Compound & System & Method & Remark & E$_{final}$ (ref. neutral passivated site + h⁺ at the Si$_{0.75}$Ge$_{0.25}$ VBM) [eV] \\
\hline
Ge dangling bond backed by two Si and one Ge near the interface of SiO$_{2}$ on relaxed Si$_{0.75}$Ge$_{0.25}$(001) & 0.9 Å into the Si0.75Ge0.25 from interface 1, total charge +1, reaction: Ge-H → bare Ge + H in a nearby bond & HSE06 & one path at one site in one model; the products have a lower arrangement; this method missed its lab check & 2.11 \\